DFT results

Formula & Space group & Case & Functional & Remark & Highest Γ-point phonon frequency [1/cm] \\
\hline
BaAg2SiS4 & I222, #23 & - & r2SCAN meta-GGA & without LO-TO splitting & 510 \\
TlAgCd2F4Cl2 & I4mm, #107 & at 1 GPa & HSE06 hybrid DFT & doubtful: it relaxed to a cell whose proportions differ from the given one's by over 8%; without LO-TO splitting & 451 \\
BeZn3Te4 & R3m & +2.25% shear strain between [1-100] and [0001] & r2SCAN meta-GGA & without LO-TO splitting & 463 \\
Ba3Ti2S6 & I4/mmm, #139 & +1% biaxial strain in the (001) plane, other dimensions held & r2SCAN meta-GGA & doubtful; without LO-TO splitting & 381 \\
AlB4N3P2 & Cm, #8 & - & DFT (PBEsol) & without LO-TO splitting & 1111 \\
In2Ga2As3Sb & P3m1 & - & GFN1-xTB (tight binding) & without LO-TO splitting & 247 \\
RuPt & P4/mmm, #123 & +6.75% shear strain between [100] and [001] & PBEsol+SOC & without LO-TO splitting & 234 \\
Sr2CaCu & P4mm, #99 & - & SevenNet-0 (machine-learned potential) & without LO-TO splitting & 151 \\